Calculated properties

Calculations on F9KMnZn3 [P-6c2, no. 188] with PBE+U yield a cell length a of 7.167 angstrom and a unit-cell parameter c of 11.68 angstrom.